Ti₂Ga₂SnGe in P4mm, no. 99
functional: SevenNet-l3i5 (machine-learned potential)
C44: 21.83 GPa

HfZrS₄ in P4/nbm, no. 125
functional: MS2
remark: doubtful
directionally averaged hole effective mass (harmonic mean): 0.359 mₑ

palladium monosilicide in P2₁3, no. 198
functional: r²SCAN+rVV10
theoretical energy band gap: 0.00 eV
expt.: PdSi (B31, Pnma): band gap 0 eV (a metal, no gap)

mercury thiogallate in Aem2, no. 39
functional: DFT (PBEsol)
conduction-band effective mass: 0.17 mₑ

WMoS₂Se₂, sheet
functional: PBE+rVV10L
theoretical minimum vertical band gap: 1.619 eV

ScH₂F in P4/mmm, no. 123
functional: DFT (PBE)
conduction-band effective mass: 1.04 mₑ

Sc₅GaN₆ in C2/m, no. 12, in the Sc₅InN₆ lattice
functional: DFT (PBEsol)
theoretical minimum vertical band gap: 0.763 eV

Mg₂TiSiO₆ in R3, no. 146, +1.6% isotropic strain within the (10-10) plane
functional: hybrid DFT (HSE06)
theoretical minimum vertical band gap: 5.170 eV

Ti₂Ni₂GeSi₃ in Pm, no. 6, +2% isotropic strain within the (001) plane
functional: DFT-LDA
V/N: 13.5 Å³/atom

GdCo₃B₂ in P6/mmm, no. 191, +3% [0001] uniaxial strain
functional: LDA (VWN)
D(E) averaged from about 0.2 eV below to about 0.2 eV above EF: 0.610 states/eV per atom
spin polarization near the Fermi level: 1.81 %
maximum site-projected spin moment: 6.908 μB

PtSe2, sheet, +4.8% biaxial strain in its plane
functional: PET-OMAD-S (machine-learned potential)
energy difference ΔE with respect to the unstrained lattice: 38.76 meV/atom
average in-plane stress (tensile positive): 3.088 N/m

Tl₃AsSe₂S in Cm, no. 8, +2.25% isotropic strain within the (001) plane
functional: RPBE
V/N: 37.2 Å³/atom

Bi₅SbAs₆ in Cm, no. 8
functional: rev-vdW-DF2
D(E) averaged from about 0.4 eV below to about 0.4 eV above EF: 0.218 states/eV per atom

Ni₂SeTe, sheet
functional: hybrid DFT (HSE06)
remark: doubtful: this k-mesh is coarse for a metal
electron work function: 5.30 eV

RbGaF₄ in I-4m2, no. 119, in the CsGaF₄ lattice
functional: DFT (PBE)
lowest zone-center optical phonon frequency (negative if imaginary): 15.85 cm⁻¹
mean high-frequency relative permittivity: 1.829
mean long-wavelength refractive index: 1.352
signed birefringence (nε − nω): -0.004

GeSi₃O₈ in P3, no. 143
functional: DFT (PBEsol)
lattice parameter along the a axis: 5.082 Å
c-axis length: 8.753 Å
mass per unit volume: 2.416 g/cm³
mean distance to the closest neighbouring atom: 1.626 Å
shortest Ge–neighbor distance in the first coordination shell: 1.719 Å
maximum first-shell Ge–neighbour separation r_max: 1.738 Å